Calculated properties

CdFe₂O₄ [Fd3̄m], temperature: 300, grain: 50 by Boltzmann equation in PET-OMat, on a structure that the potential relaxed and DFT didn't => coherence fraction κ_C/κ_L at room temperature (MLIP, BTE) 6.32 %, MLIP-BTE ratio of four-phonon to total scattering for heat-conducting modes at room temperature 4.3 %, κ-weighted median phonon MFP (MLIP, BTE, 300 K) 59.8 nm, lattice thermal conductivity κ_a at room temperature (Boltzmann transport, ML potential) 9.51 W/(m K), κ_L along b at room temperature (BTE, MLIP) 9.51 W/(m K), c-axis phonon thermal conductivity κ_ph at room temperature (Boltzmann transport equation, MLFF) 9.51 W/(m K)
YNb3O6 [R32], temperature: 300 by Boltzmann equation in PET-MAD, on a structure that the potential relaxed and DFT didn't => coherence fraction κ_C/κ_L at room temperature (MLIP, BTE) 0.63 %, MLIP-BTE ratio of four-phonon to total scattering for heat-conducting modes at room temperature 2.8 %, κ-weighted median phonon MFP (MLIP, BTE, 300 K) 67.6 nm, lattice thermal conductivity κ_a at room temperature (Boltzmann transport, ML potential) 33.58 W/(m K), κ_L along b at room temperature (BTE, MLIP) 33.58 W/(m K), c-axis phonon thermal conductivity κ_ph at room temperature (Boltzmann transport equation, MLFF) 18.40 W/(m K)